| Compound | Symmetry | Case | Method | Remark | Highest-frequency Γ mode without LO–TO splitting [cm^-1] |
|---|---|---|---|---|---|
| GaCuOS | R-3m, rhombohedral | - | GGA-PBEsol | without LO-TO splitting | 529 |
| CrB-type tantalum monoboride | - | - | PET-OMAD-S (machine-learned potential) | without LO-TO splitting | 604 |
| BeHgZnS₃ | Imm2, orthorhombic | biaxially strained by -1.5% in the (100) plane | r2SCAN+D4 | without LO-TO splitting | 552 |
| LaIrAs | I4₁md, tetragonal | biaxially strained by -1% in the (100) plane | GGA-PBEsol | without LO-TO splitting | 259 |